DFT results

Crystal  Space group  Case  Method  Result
TaAs  I41md, tetragonal  germanium incorporated on the arsenic sublattice, 1 out of 18  PBE  substitutional energy 0.78 eV
ZnGeN2  P21/c, monoclinic  (010) surface plane, 12.7 Å slab  HSE06@PBE  conduction band minimum below the vacuum level 3.91 eV